Computed values

the reaction Ir(cyclo[CCHCHCHCH])(CO)2* → Ir(CO)2* + cyclo[CCHCHCHCH]* on Ir(111) by rev-vdW-DF2 (remark: this method puts whole depositions too far uphill) -> reaction energy (each species adsorbed separately) 0.73 eV
pair of neutral Ir and Hg atoms in vacuum, lowest-lying electronic state obtained by scalar-relativistic r2SCAN -> highest occupied orbital energy (1 Å apart) -5.89 eV, highest occupied orbital energy (1.1 Å apart) -5.40 eV, highest occupied orbital energy (1.2 Å apart) -5.07 eV, highest occupied orbital energy (1.3 Å apart) -4.65 eV, highest occupied orbital energy (1.4 Å apart) -4.62 eV, highest occupied orbital energy (1.5 Å apart) -4.74 eV